{"compound": "Co₃Fe", "space_group": "No. 123", "system": "keeping the Pt₃Fe lattice", "method": "GGA-PBE", "magnetic moment per atom [μ_B/atom]": 1.25}
{"compound": "In₃GaS₄", "space_group": "No. 156", "method": "PBE+D3(BJ)", "hole effective mass m_h* harmonically averaged over directions [m₀]": 0.288}
{"compound": "Cd₂ZnTe₃", "space_group": "No. 44", "system": "-0.75% axial strain in the [001] direction", "method": "r²SCAN", "strain energy per atom [meV/atom]": 0.171, "stress along the uniaxial loading direction (positive for tension) [GPa]": -0.219}
{"compound": "laurite (RuS₂)", "method": "PET-OMAD-S+D3(BJ) (machine-learned potential)", "remark": "without LO-TO splitting", "highest optical phonon frequency at Γ [cm^-1]": 437}